r2SCAN meta-GGA gives Hf2AlGe in P21/m a density of states at the Fermi level with spin-orbit coupling of 0.45 per eV per atom.
r2SCAN meta-GGA gives F7InPt in P21/c a theoretical E_g^dir (with SOC) of 2.08 eV.